In2MgZnSi2N6 in P1, #1 (superlattice with 2/2 periodicity) was studied in PET-OMat-S+D3(BJ) (machine-learned potential), where its formation energy equals -0.75 eV per atom.
SrMg2N2 in P-3m1, #164 was studied in DFT-PBE, where its mean electron effective mass equals 0.19 electron masses.
NaBiSe2 in P3m1 was studied in DFT-r2SCAN, where its calculated band gap equals 1.51 eV.
Within optB88-vdW, a 2D sheet of gallium monosulfide is found to have a calculated band gap of 2.65 eV.